DFT results

- hexagonal tantalum tungsten telluride TaWTe4 [P-6m2]: optB88-vdW (remark: doubtful: it includes the strain energy of another functional's geometry) heat of formation -0.12 eV/atom